Simulation summary

| Compound | Symmetry | System | Functional | E_vac − E_F [eV] | experimental value |
|---|---|---|---|---|---|
| hexagonal close-packed Zr(10-10) surface | - | 16.5 Å film | PBEsol | 3.90 | Zr (P63/mmc): work function 4.21 eV (polycrystal, thermionic) |
| TaAs2 | C2/m | (001) surface, 13.5 Å film | RPBE | 4.81 | - |
| B2 RuAl(110) surface | Pm-3m, #221 | 10.5 Å film | r²SCAN | 4.76 | - |
| Cu | - | (0001) slab, about 8 Å thick, with Pd for the outermost Cu | PBEsol | 5.37 | - |